Simulation summary

We ran transition-state theory on r2SCAN+rVV10 on the reaction O-[C3H9Si]* + Hf(NO3)4 → O-Hf(NO3)3* + [C3H9Si]NO3 at a full inhibitor layer of (dimethylamino)trimethylsilane (bound by SiMe3(NMe2) + H* → SiC3H9* + C2H7N; 2.5 per nm²), less one molecule per cell, on amorphous HfO2 with 6.7 OH per nm² (1.19 nm² cell, gas at 10 Pa) (remark: not checked against measurements; one patch of a glass that a learned potential made; with estimated vibrations) and found that its log10 of net reaction events per site per second at 150 °C, disregarding competing reactions is -11.5, its log10 of net reaction events per site per second at 250 °C, disregarding competing reactions is -6.8 and its log10 of net reaction events per site per second at 350 °C, disregarding competing reactions is -3.8.
We ran HSE06-D3(BJ)//r2SCAN+rVV10 on bis(cyclopentadienyl)ruthenium adsorbed on α-cristobalite SiO2(101) at a coverage of 4.9 Cl nm⁻² (slab cell with a surface area of 1.63 nm²) (remark: not checked against measurements) and found that its molecular adsorption energy (negative if bound) is -0.55 eV.